DFT results

Q: What does HSE06 on r2SCAN geometries give for the recoil ejection of H2O from the surface of amorphous HfO2 with 6.7 OH per nm², then modified (added HCl: 0.8 per nm²) (kick along the outward normal to the group H2O as a whole, which has 1 O-Hf bond to the surface and whose O lies 0.73 Å below the highest atom, 1.19 nm² cell at 0 K) (remark: not checked against measurements; a learned potential made the glass)?
A: The frozen-geometry removal energy E_rem of neutral H₂O is 2.08 eV.

Task: estimate the r2SCAN+rVV10 on r2SCAN geometries result for the recoil ejection of H from the surface of (111)-oriented Si slab with one Si-H bond per top atom, to which 0.9 HCl per nm² is then added (primary knock-on atom H in the topmost position, 1 H–Si bond to the slab, directed along the normal toward vacuum, 1.15 nm² cell, 0 K) (remark: the same calculation in r2SCAN missed its lab check on differences between elements' cohesive energies).
Answer: single-point removal energy of neutral H with no geometry optimization 3.47 eV